Relaxed structures from a DFT study of Ru on Si's site at the perfect screw dislocation in Si (Fd-3m)

They can include metastable forms and reference structures, such as a clean host or a free molecule. Learned potentials proposed many of the starting structures, and made any amorphous part.

The defect in the dipole's cell (RuSi575), relaxed in r2SCAN:
576
Lattice="20.3435 -18.8596 1.9249 19.8426 18.8596 -1.9245 0 0 15.3992" pbc="T T T"
Si 28.891 9.814 -0.955
Si 13.283 8.966 -0.687
Si 26.656 9.074 -0.732
Si 13.279 6.61 -0.624
Si 24.412 13.01 -0.574
Si 17.763 5.877 -0.459
Si 24.438 5.927 -0.53
Si 19.973 9.041 -0.491
Si 15.503 9.773 -0.55
Si 22.195 9.846 -0.533
Si 15.503 12.131 -0.518
Si 22.188 12.204 -0.483
Si 19.981 6.684 -0.448
Si 17.722 12.935 -0.443
Si 17.791 3.523 -0.32
Si 17.701 15.29 -0.312
Si 19.912 16.107 -0.292
Si 13.57 -0.453 0.048
Si 15.735 0.364 -0.03
Si 39.062 0.391 0.008
Si 19.85 18.46 -0.046
Si 5.596 0.442 0.079
Si 28.783 0.531 0.287
Si 24.641 -3.507 0.396
Si 13.504 -2.812 0.359
Si 5.486 2.786 0.357
Si 34.525 3.471 0.389
Si 26.863 -2.698 0.54
Si 32.307 2.647 0.511
Si 11.319 -3.702 0.643
Si 7.718 3.51 0.607
Si 11.307 -6.022 0.718
Si 7.71 5.884 0.703
Si 29.142 -6.671 0.84
Si 30.015 6.669 0.847
Si 30.021 9.028 0.923
Si 9.055 -6.686 1.044
Si 9.924 9.017 0.973
Si 9.925 6.653 1.05
Si 31.358 -5.902 1.187
Si 27.75 3.685 1.247
Si 27.763 6.004 1.172
Si 12.16 9.761 1.194
Si 25.546 9.85 1.241
Si 31.351 -3.527 1.282
Si 14.409 5.845 1.348
Si 25.545 12.215 1.301
Si 6.763 -2.664 1.378
Si 12.204 2.678 1.35
Si 16.632 6.646 1.441
Si 23.324 6.708 1.406
Si 16.626 9.003 1.392
Si 23.318 9.066 1.374
Si 18.846 9.807 1.434
Si 14.379 12.913 1.395
Si 4.544 -3.485 1.499
Si 33.583 -2.803 1.532
Si 25.566 2.794 1.53
Si 14.425 3.487 1.493
Si 21.104 5.904 1.484
Si 18.838 12.163 1.477
Si 21.056 12.969 1.466
Si 10.286 -0.55 1.602
Si 18.915 2.736 1.639
Si 21.127 3.548 1.616
Si 21.028 15.324 1.605
Si 33.474 -0.458 1.81
Si 25.499 0.435 1.841
Si 23.335 -0.381 1.917
Si 2.196 0.423 1.902
Si 12.405 0.354 1.882
Si 18.988 0.385 1.904
Si 35.698 0.36 1.91
Si 16.782 -0.432 1.954
Si 6.676 -0.339 2.026
Si 19.158 -16.116 2.179
Si 21.366 -15.294 2.194
Si 21.279 -3.54 2.208
Si 16.832 -2.785 2.184
Si 21.347 -12.929 2.335
Si 19.115 -9.075 2.342
Si 19.098 -6.705 2.321
Si 21.309 -5.893 2.348
Si 14.62 -3.59 2.289
Si 23.489 -2.723 2.255
Si 35.656 2.704 2.264
Si 4.362 3.577 2.283
Si 16.879 -12.219 2.374
Si 23.568 -12.146 2.409
Si 16.878 -9.864 2.42
Si 23.56 -9.792 2.438
Si 14.632 -5.945 2.419
Si 14.657 -13.026 2.465
Si 25.788 -6.629 2.514
Si 10.155 -2.774 2.51
Si 12.413 -9.091 2.624
Si 25.784 -8.983 2.58
Si 12.417 -6.743 2.63
Si 28.038 -3.496 2.585
Si 31.153 3.48 2.556
Si 28.026 -5.864 2.704
Si 8.814 2.868 2.654
Si 31.151 5.845 2.696
Si 28.802 0.56 2.809
Si 8.711 0.562 2.93
Si 28.893 9.828 2.902
Si 7.935 -5.867 3.035
Si 11.059 5.85 3.044
Si 32.508 -6.748 3.11
Si 28.906 2.865 3.085
Si 26.663 9.073 3.146
Si 7.947 -3.498 3.153
Si 30.247 -2.772 3.228
Si 11.062 3.483 3.183
Si 13.283 6.635 3.232
Si 26.662 6.716 3.158
Si 13.277 8.998 3.169
Si 24.439 5.932 3.329
Si 15.504 9.781 3.301
Si 22.192 9.839 3.314
Si 15.497 12.138 3.332
Si 24.408 13 3.265
Si 34.712 -3.591 3.449
Si 17.757 5.87 3.389
Si 19.977 6.678 3.398
Si 19.97 9.034 3.357
Si 22.187 12.196 3.364
Si 17.716 12.941 3.409
Si 3.394 -2.715 3.481
Si 15.564 2.698 3.475
Si 17.78 3.513 3.526
Si 24.455 3.577 3.455
Si 17.693 15.297 3.542
Si 36.924 -2.785 3.553
Si 22.245 2.768 3.563
Si 19.904 16.108 3.564
Si 26.768 -0.341 3.713
Si 3.241 -0.373 3.818
Si 36.874 -0.431 3.783
Si 15.606 0.355 3.828
Si 22.291 0.417 3.831
Si 39.081 0.386 3.834
Si 19.831 18.458 3.829
Si 13.381 -0.46 3.93
Si 20.101 -0.403 3.858
Si 5.407 0.437 3.898
Si 32.497 0.355 3.857
Si 22.493 -16.084 4.096
Si 18.03 -15.343 4.138
Si 17.955 -3.575 4.12
Si 20.163 -2.755 4.103
Si 30.379 -0.549 4.137
Si 24.636 -3.487 4.243
Si 13.491 -2.804 4.207
Si 5.473 2.796 4.209
Si 18.006 -12.987 4.276
Si 24.689 -12.929 4.335
Si 20.226 -12.179 4.27
Si 20.226 -9.826 4.298
Si 15.758 -6.729 4.33
Si 22.439 -6.66 4.297
Si 17.977 -5.933 4.25
Si 34.519 3.487 4.251
Si 13.538 -12.244 4.435
Si 15.759 -9.085 4.366
Si 22.445 -9.019 4.35
Si 24.66 -5.85 4.395
Si 26.855 -2.666 4.362
Si 32.297 2.679 4.391
Si 26.911 -12.149 4.507
Si 13.539 -9.891 4.501
Si 26.911 -9.795 4.521
Si 11.259 -3.527 4.457
Si 7.658 3.686 4.494
Si 11.267 -5.902 4.555
Si 7.67 6.005 4.57
Si 29.147 -6.685 4.695
Si 30.019 6.651 4.688
Si 29.14 -9.043 4.768
Si 9.929 9.026 4.825
Si 30.021 9.014 4.765
Si 9.051 -6.668 4.902
Si 9.923 6.668 4.896
Si 31.399 -6.022 5.021
Si 27.804 5.884 5.035
Si 31.411 -3.702 5.095
Si 27.811 3.509 5.132
Si 12.158 9.777 5.071
Si 25.532 9.873 5.09
Si 6.773 -2.696 5.198
Si 12.214 2.649 5.228
Si 14.409 5.832 5.195
Si 16.625 9 5.24
Si 23.313 9.067 5.226
Si 25.531 12.227 5.154
Si 4.55 -3.502 5.336
Si 14.434 3.469 5.346
Si 21.096 5.907 5.333
Si 16.631 6.641 5.291
Si 23.315 6.71 5.258
Si 18.848 9.806 5.282
Si 18.842 12.163 5.323
Si 14.381 12.914 5.255
Si 21.062 12.972 5.313
Si 33.597 -2.812 5.38
Si 25.579 2.787 5.381
Si 8.691 0.532 5.451
Si 18.907 2.736 5.484
Si 21.118 3.552 5.463
Si 21.039 15.328 5.45
Si 33.663 -0.454 5.69
Si 6.572 -0.372 5.731
Si 18.968 0.384 5.73
Si 25.689 0.442 5.659
Si 16.78 -0.438 5.755
Si 23.463 -0.373 5.759
Si 2.196 0.415 5.804
Si 35.828 0.361 5.768
Si 12.302 0.323 5.876
Si 19.165 -16.124 6.024
Si 21.377 -15.313 6.046
Si 16.827 -2.79 6.023
Si 14.616 -3.597 6.133
Si 21.29 -3.531 6.062
Si 23.505 -2.716 6.114
Si 35.675 2.701 6.106
Si 4.358 3.574 6.139
Si 21.353 -12.957 6.181
Si 16.883 -12.213 6.226
Si 19.101 -9.052 6.23
Si 19.096 -6.697 6.188
Si 21.314 -5.887 6.199
Si 14.661 -13.016 6.325
Si 23.572 -12.154 6.257
Si 16.88 -9.856 6.276
Si 23.566 -9.798 6.289
Si 14.634 -5.951 6.259
Si 12.409 -9.091 6.446
Si 25.793 -9.015 6.423
Si 12.41 -6.734 6.431
Si 25.786 -6.653 6.358
Si 28.008 -3.5 6.407
Si 8.822 2.754 6.361
Si 31.123 3.481 6.436
Si 28.01 -5.867 6.547
Si 10.164 -2.884 6.504
Si 31.136 5.851 6.555
Si 30.359 -0.579 6.659
Si 28.894 9.814 6.746
Si 10.267 -0.578 6.78
Si 7.918 -5.863 6.894
Si 30.256 -2.885 6.935
Si 11.042 5.846 6.887
Si 32.502 -6.727 7.009
Si 7.916 -3.497 7.032
Si 11.03 3.478 7.005
Si 26.653 6.726 6.96
Si 13.282 8.966 7.013
Si 26.658 9.074 6.968
Si 28.915 2.757 7.079
Si 13.279 6.61 7.076
Si 24.412 13.009 7.126
Si 17.763 5.877 7.241
Si 24.438 5.927 7.17
Si 19.973 9.04 7.209
Si 15.502 9.773 7.151
Si 22.195 9.845 7.166
Si 15.502 12.131 7.182
Si 22.188 12.204 7.217
Si 34.708 -3.592 7.305
Si 3.414 -2.72 7.324
Si 15.582 2.704 7.333
Si 24.45 3.572 7.299
Si 19.981 6.683 7.251
Si 17.721 12.934 7.257
Si 36.918 -2.783 7.414
Si 22.238 2.767 7.403
Si 17.791 3.522 7.38
Si 17.7 15.289 7.388
Si 19.912 16.105 7.409
Si 32.394 0.322 7.562
Si 22.288 0.414 7.634
Si 13.57 -0.454 7.748
Si 3.372 -0.377 7.677
Si 20.081 -0.403 7.684
Si 26.665 -0.371 7.707
Si 36.872 -0.434 7.682
Si 15.736 0.361 7.669
Si 39.061 0.386 7.708
Si 19.851 18.457 7.654
Si 5.596 0.44 7.779
Si 20.155 -2.754 7.949
Si 22.49 -16.092 7.959
Si 18.042 -15.339 7.983
Si 17.944 -3.567 7.971
Si 28.784 0.533 7.987
Si 18.014 -12.985 8.124
Si 20.232 -12.18 8.113
Si 22.438 -6.663 8.148
Si 17.967 -5.924 8.103
Si 24.644 -3.504 8.096
Si 13.505 -2.814 8.058
Si 5.487 2.785 8.056
Si 34.526 3.47 8.089
Si 24.689 -12.93 8.195
Si 20.226 -9.826 8.156
Si 15.755 -9.083 8.217
Si 22.445 -9.02 8.198
Si 15.748 -6.726 8.183
Si 24.66 -5.863 8.242
Si 26.865 -2.695 8.239
Si 32.307 2.648 8.211
Si 13.526 -12.231 8.289
Si 11.32 -3.703 8.342
Si 7.718 3.509 8.307
Si 26.904 -12.129 8.405
Si 13.527 -9.867 8.35
Si 26.908 -9.778 8.398
Si 11.309 -6.022 8.418
Si 7.71 5.884 8.403
Si 29.143 -6.67 8.54
Si 30.016 6.67 8.547
Si 29.143 -9.034 8.62
Si 30.026 9.028 8.623
Si 9.057 -6.686 8.743
Si 9.921 9.016 8.674
Si 9.924 6.652 8.751
Si 31.358 -5.901 8.887
Si 27.751 3.686 8.946
Si 27.764 6.005 8.872
Si 12.157 9.761 8.895
Si 25.547 9.849 8.941
Si 31.351 -3.526 8.982
Si 12.204 2.677 9.049
Si 14.409 5.845 9.047
Si 25.545 12.214 9.001
Si 6.763 -2.665 9.078
Si 16.632 6.646 9.14
Si 23.324 6.708 9.106
Si 16.625 9.002 9.091
Si 23.319 9.065 9.074
Si 18.846 9.807 9.134
Si 14.379 12.913 9.095
Si 4.544 -3.487 9.2
Si 33.583 -2.803 9.232
Si 25.566 2.795 9.23
Si 14.425 3.486 9.192
Si 21.104 5.904 9.183
Si 18.838 12.162 9.177
Si 21.056 12.968 9.166
Si 10.286 -0.55 9.302
Si 18.915 2.736 9.338
Si 21.127 3.548 9.316
Si 21.028 15.322 9.305
Si 33.473 -0.458 9.509
Si 25.5 0.436 9.54
Si 23.335 -0.381 9.617
Si 2.198 0.415 9.604
Si 12.405 0.353 9.581
Si 18.988 0.386 9.603
Si 35.698 0.359 9.609
Si 16.782 -0.433 9.653
Si 6.676 -0.34 9.726
Si 19.158 -16.122 9.879
Si 21.369 -15.307 9.899
Si 21.278 -3.54 9.908
Si 16.833 -2.786 9.884
Si 21.348 -12.952 10.032
Si 19.089 -6.702 10.037
Si 21.307 -5.894 10.048
Si 14.621 -3.591 9.989
Si 23.488 -2.723 9.955
Si 35.656 2.703 9.964
Si 4.362 3.574 9.982
Si 16.883 -12.222 10.074
Si 23.565 -12.148 10.108
Si 16.879 -9.864 10.126
Si 23.565 -9.79 10.14
Si 19.098 -9.058 10.083
Si 14.635 -5.946 10.12
Si 14.659 -13.026 10.164
Si 25.789 -6.628 10.215
Si 10.155 -2.774 10.21
Si 12.421 -9.091 10.325
Si 25.783 -8.983 10.278
Si 12.419 -6.743 10.33
Si 28.039 -3.495 10.285
Si 31.154 3.481 10.256
Si 28.026 -5.863 10.404
Si 8.813 2.868 10.354
Si 31.153 5.846 10.396
Si 28.803 0.561 10.508
Si 8.711 0.562 10.63
Si 28.894 9.828 10.601
Si 7.935 -5.868 10.735
Si 11.058 5.849 10.744
Si 32.507 -6.748 10.811
Si 28.906 2.866 10.785
Si 26.663 9.073 10.845
Si 7.947 -3.498 10.853
Si 30.247 -2.772 10.929
Si 11.062 3.483 10.882
Si 13.283 6.635 10.931
Si 26.662 6.716 10.858
Si 13.275 8.998 10.869
Si 24.439 5.932 11.029
Si 15.503 9.781 11.001
Si 22.192 9.839 11.014
Si 15.496 12.138 11.032
Si 24.409 12.999 10.965
Si 34.711 -3.591 11.149
Si 17.757 5.869 11.088
Si 19.977 6.677 11.097
Si 19.97 9.034 11.056
Si 22.187 12.196 11.064
Si 17.715 12.942 11.109
Si 3.394 -2.718 11.182
Si 15.564 2.698 11.174
Si 17.78 3.513 11.225
Si 24.455 3.578 11.155
Si 17.692 15.298 11.242
Si 36.924 -2.785 11.253
Si 22.245 2.768 11.263
Si 19.904 16.109 11.264
Si 26.768 -0.341 11.412
Si 3.241 -0.377 11.52
Si 36.874 -0.43 11.483
Si 15.606 0.355 11.527
Si 22.291 0.417 11.531
Si 39.082 0.386 11.534
Si 19.831 18.46 11.529
Si 13.381 -0.46 11.629
Si 20.101 -0.402 11.558
Si 5.407 0.436 11.598
Si 32.498 0.355 11.557
Si 22.495 -16.095 11.797
Si 18.031 -15.345 11.837
Si 17.953 -3.57 11.825
Si 20.163 -2.753 11.803
Si 30.379 -0.549 11.837
Si 24.635 -3.487 11.942
Si 13.491 -2.804 11.907
Si 5.473 2.795 11.909
Si 18.009 -12.989 11.978
Si 24.687 -12.933 12.035
Si 20.229 -12.181 11.966
Si 20.226 -9.827 12.017
Si 22.441 -9.017 12.047
Si 15.759 -6.728 12.034
Si 22.436 -6.658 11.998
Si 17.975 -5.926 11.956
Si 34.518 3.486 11.951
Si 13.54 -12.243 12.135
Si 15.769 -9.084 12.071
Si 24.658 -5.85 12.094
Si 26.855 -2.666 12.061
Si 32.297 2.679 12.091
Si 26.909 -12.151 12.206
Si 13.546 -9.89 12.206
Si 26.901 -9.796 12.223
Si 11.259 -3.527 12.157
Si 7.658 3.685 12.194
Si 11.267 -5.902 12.254
Si 7.669 6.004 12.269
Si 29.144 -6.685 12.395
Si 30.02 6.651 12.388
Si 29.133 -9.044 12.47
Si 9.927 9.025 12.525
Si 30.021 9.014 12.465
Si 9.051 -6.668 12.602
Si 9.922 6.667 12.596
Si 31.398 -6.022 12.721
Si 27.804 5.884 12.735
Si 31.411 -3.702 12.795
Si 27.811 3.509 12.831
Si 12.157 9.777 12.771
Si 25.531 9.873 12.789
Si 6.773 -2.696 12.898
Si 12.214 2.649 12.927
Si 14.409 5.832 12.894
Si 16.626 9.001 12.939
Si 23.313 9.067 12.925
Si 25.531 12.227 12.854
Si 4.551 -3.503 13.037
Si 14.434 3.469 13.045
Si 21.097 5.908 13.032
Si 16.631 6.641 12.99
Si 23.314 6.71 12.957
Si 18.848 9.806 12.981
Si 18.842 12.164 13.022
Si 14.381 12.914 12.954
Si 21.063 12.973 13.013
Si 33.597 -2.811 13.08
Si 25.579 2.786 13.081
Si 21.039 15.33 13.15
Si 8.691 0.532 13.151
Si 18.907 2.737 13.184
Si 21.118 3.553 13.163
Si 33.664 -0.452 13.39
Si 6.572 -0.372 13.431
Si 18.968 0.385 13.429
Si 25.689 0.442 13.359
Si 16.779 -0.434 13.455
Si 23.463 -0.373 13.459
Si 2.195 0.418 13.503
Si 35.83 0.364 13.467
Si 12.302 0.323 13.575
Si 19.166 -16.123 13.724
Si 21.377 -15.314 13.743
Si 16.825 -2.784 13.724
Si 14.615 -3.595 13.833
Si 21.289 -3.53 13.761
Si 23.504 -2.716 13.814
Si 35.676 2.705 13.805
Si 4.358 3.575 13.839
Si 21.354 -12.954 13.88
Si 16.883 -12.215 13.925
Si 19.096 -6.698 13.896
Si 21.311 -5.885 13.9
Si 14.662 -13.017 14.025
Si 23.572 -12.157 13.956
Si 16.887 -9.861 13.993
Si 23.545 -9.805 13.986
Si 19.126 -9.064 13.974
Si 14.632 -5.95 13.961
Si 12.409 -9.09 14.145
Si 25.78 -9.016 14.128
Si 12.409 -6.733 14.131
Si 25.78 -6.655 14.058
Si 28.006 -3.502 14.106
Si 8.822 2.755 14.06
Si 31.123 3.481 14.135
Si 28.007 -5.869 14.247
Si 10.164 -2.883 14.203
Si 31.135 5.85 14.254
Si 30.359 -0.58 14.358
Si 10.268 -0.578 14.48
Si 7.918 -5.863 14.594
Si 30.255 -2.886 14.635
Si 11.042 5.846 14.586
Si 32.501 -6.727 14.708
Si 7.917 -3.497 14.732
Si 11.03 3.478 14.704
Si 26.653 6.726 14.66
Si 28.915 2.756 14.778
Si 34.708 -3.591 15.005
Si 3.414 -2.718 15.023
Si 15.581 2.706 15.033
Si 24.45 3.572 14.999
Si 36.918 -2.781 15.113
Si 22.238 2.767 15.103
Si 32.394 0.322 15.262
Si 22.288 0.414 15.334
Si 3.371 -0.374 15.377
Si 20.081 -0.403 15.384
Si 26.664 -0.373 15.406
Si 36.873 -0.431 15.382
Si 20.154 -2.754 15.649
Si 22.488 -16.087 15.659
Si 18.045 -15.334 15.682
Si 17.942 -3.564 15.669
Si 18.013 -12.973 15.826
Si 20.231 -12.136 15.807
Si 22.426 -6.667 15.845
Si 17.965 -5.919 15.803
Si 24.688 -12.929 15.894
Ru 20.225 -9.827 15.857
Si 15.75 -9.083 15.918
Si 22.4 -9.035 15.902
Si 15.747 -6.726 15.883
Si 24.656 -5.867 15.943
Si 13.525 -12.231 15.988
Si 26.903 -12.13 16.104
Si 13.523 -9.866 16.051
Si 26.903 -9.779 16.098
Si 29.14 -9.035 16.32
